At the DD-r2SCANH with spin-orbit coupling level, Al₂WO₆ [P3̄1m, No. 162] shows a bandgap difference (lowest direct − fundamental, DD-r2SCANH) of 0.51 eV. According to DD-r2SCANH with spin-orbit coupling, rhombohedral potassium niobium oxide [R3m, No. 160] has a bandgap difference (lowest direct − fundamental, DD-r2SCANH) of 0.91 eV. At the DD-r2SCANH with spin-orbit coupling level, Zn₂InAsSe₂ [Imm2, No. 44] shows a bandgap difference (lowest direct − fundamental, DD-r2SCANH) of 0.00 eV. According to DD-r2SCANH with spin-orbit coupling, Ge₂Te₃ [C2, No. 5] has a bandgap difference (lowest direct − fundamental, DD-r2SCANH) of 0.12 eV.